Calculated properties

crystal  case  functional  remark  vertical 0 → +1 trap level referenced to the VBM of 4H-SiC [eV]  lattice relaxation energy following the vertical 0 → +1 transition [eV]  mass-weighted structural difference between the equilibrium geometries in charge states +1 and 0 [amu^½ Å]
interstitial hydrogen near the interface of nitridated SiO2 on 4H-polytype SiC(11-20)  0.2 Å into the 4H-SiC from interface 1, bonded to 1 N at charge +1, bonded to 1 Si at charge -1  HSE06  one site in one model; one charge is only metastable; this method missed its lab check; includes rebonding  -0.17  4.24  2.1